| formula | case | functional | remark | result |
|---|---|---|---|---|
| a free-standing (101) film of 3 cation layers cut from non-polar orthorhombic (Pbcn) HfO2 | indexed on a 4.9 × 5.7 × 5.2 Å cell, bare | r²SCAN+rVV10 | not checked against measurements; the film left that phase as it relaxed, and what it became depends on the search | average surface M–O_2c bond length 2.00 Å; avg. Bader charge of surface O (CN = 2) -1.27 e; average surface M–O_3c bond length 2.12 Å; avg. Bader charge of surface O (CN = 3) -1.31 e |
| unsupported 5-cation-layer (111) slab cleaved from ferroelectric o-Hf0.5Zr0.5O2 (Pca21) | P ∥ c, alternating Hf/Zr planes, ε_biaxial = +1.5%, clean | r²SCAN+rVV10 | not checked against measurements | mean d(M–O_2c) at the P⁻ surface 2.00 Å; mean Bader charge on O atoms coordinated to 2 cations on the negatively poled surface -1.26 e; mean d(M–O_3c) at the P⁻ surface 2.17 Å; mean Bader charge on O atoms coordinated to 3 cations on the negatively poled surface -1.34 e; mean d(M–O_4c) at the P⁻ surface 2.21 Å; mean Bader charge on O atoms coordinated to 4 cations on the negatively poled surface -1.33 e |
| unsupported 6-cation-layer (011) slab cleaved from ferroelectric o-ZrO2 (Pca21) | polar direction c, 38 Å² surface cell with 1 H⁺ attached to the negative face and 1 OH⁻ to the positive face | r²SCAN+rVV10 | not checked against measurements | mean cation–O bond length for 2-coordinate O on the positively polarized surface 1.99 Å; mean Bader charge of 2-coordinate oxygen at the positively polarised face -1.26 e; mean cation–O bond length for 3-coordinate O on the positively polarized surface 2.11 Å; mean Bader charge of 3-coordinate oxygen at the positively polarised face -1.30 e; average bond length of OH coordinated to 1 cation on the positively polarized surface 1.94 Å; mean net charge from Bader analysis of OH with 1 cation neighbour on the polarisation's positive face -0.64 e |